crystal, space group, case, method, remark, result
Rb4NiO4, C2/m, "(010) surface, 12.7 Å film", r2SCAN+rVV10, -, E_vac − E_CBM 3.28 eV
ordered Hf0.5Zr0.5AsS, "C2, no. 5", "Ge-on-As substitution (GeAs), sublattice concentration 1/10", MACE-MPA-0 (machine-learned potential), -, ΔE_sub 0.67 eV
PtAg3(311) surface, "Pm-3m, no. 221", t_film = 6.0 Å, optB88-vdW, doubtful: it includes the strain energy of another functional's geometry, E_surf 1.45 J/m²
Ta6V2Pd, "Immm, no. 71", -, HSE06, -, V/N 16.6 Å³ per atom
ZrPd2In, -, "(110)-oriented film, roughly 9 Å in thickness, outermost In sites occupied by Sn", r2SCAN, -, "near-Fermi-level density of states (DOS, window half-width ≈ 0.2 eV) 0.698 states/eV per atom"
In3P2As(010) surface, "Cc, no. 9", t_film = 18.9 Å, r2SCAN, -, E_vac − E_CBM 4.18 eV
Ta2Si (ditantalum silicide), "I4/mcm, no. 140", "Al-on-Ta substitution (AlTa), sublattice concentration 1/16", LDA, -, "near-Fermi-level density of states (DOS, window half-width ≈ 0.4 eV) 0.571 states/eV per atom"
CdMg4ZnTe6, "Cm, no. 8", -, HSE06@PBE, -, calculated band gap E_g 2.56 eV
CaPdCuZn(11-20) surface, "R3m, no. 160", t_film = 6.4 Å, r2SCAN, doubtful, "near-Fermi-level density of states (DOS, window half-width ≈ 0.2 eV) 0.356 states/eV per atom"
Sr3PbTe4, "P4/mmm, no. 123", -, r2SCAN, -, unit-cell parameter a 4.710 Å; lattice parameter c 13.36 Å
CaRuSn, -, "(100)-oriented film, with a thickness of about 9 Å, orientation given in the ordered crystal's own axes", r2SCAN, -, "near-Fermi-level density of states (DOS, window half-width ≈ 0.2 eV) 0.520 states/eV per atom"
Na3LiO4, Cm, -, r2SCANh, -, calculated band gap E_g 3.73 eV